formula; space group; theory; E_form [eV per atom]
Zr2TaNb5Se12; P1, No. 1; DFT (r2SCAN); -1.0